Calculated properties

crystal; symmetry; system; method; remark; result
delafossite CuO2Rh; R-3m; interstitial hydrogen atom (H_i); DFT-HSE06; further charges may be stable; "ε(+/0) − Ev 0.64 eV; Ec − ε(+/0) 1.61 eV"
hexagonal La2O3; -; silicon-vacancy pair (SiLa–VLa); PBE0; "the host may rearrange around Si_La–v_La(-4); Si_La–v_La(-4) may not be converged; Si_La–v_La can rearrange into a lower defect"; ε(2-/4-) − Ev 5.27 eV
inverse spinel O4SnZn2; Imma; antimony-for-tin substitution (SbSn); DD-RSH-CAM; -; "ε(+/0) − Ev 4.28 eV; Ec − ε(+/0) 0.03 eV"
Al2CaF2O8Sr5; Fmm2; strontium vacancy defect (VSr), Wyckoff 8d, x = 0.17, y = 0, z = 0.34; r2SCAN with HSE06 band edges; further charges may be stable; "ε(-/2-) − Ev 1.53 eV; Ec − ε(-/2-) 4.46 eV"
baddeleyite-type NNbO; -; nitrogen-on-oxygen antisite (NO); DFT-HSE06; -; "ε(0/-) − Ev 0.78 eV; Ec − ε(0/-) 1.98 eV"
SSeSi; Cmmm; aluminum-for-silicon substitution (AlSi); DD-RSH-CAM; further charges may be stable; "ε(0/-) − Ev 1.12 eV; Ec − ε(0/-) 2.68 eV"
Bi3(TeO6)(BO3); P63; Te vacancy; DFT-HSE06; -; "ε(4-/6-) − Ev 2.02 eV; Ec − ε(4-/6-) 2.01 eV"
β-Si3N4; P63/m; Al on Si's site next to Mg on Si's site; DFT-r2SCAN; -; "ε(-/2-) − Ev 0.66 eV; ε(2-/3-) − Ev 1.99 eV"
Mg2OSe; Pmmn; interstitial H; DFT-HSE06; -; "ε(+/-) − Ev 2.22 eV; Ec − ε(+/-) 1.35 eV"
calcite-type ScBO3; R-3c; B vacancy; DFT-HSE06; further charges may be stable; "ε(2+/+) − Ev 1.36 eV; Ec − ε(2+/+) 4.93 eV; ε(+/3-) − Ev 2.68 eV; Ec − ε(+/3-) 3.62 eV"
AlCuHg2Se4; I-4; copper vacancy defect (VCu); DFT-HSE06; -; "ε(0/-) − Ev 0.02 eV; Ec − ε(0/-) 0.85 eV"
GaN; -; carbon-lithium pair (C_N–Li_i); DFT-r2SCAN; -; ε(+/0) − Ev -0.04 eV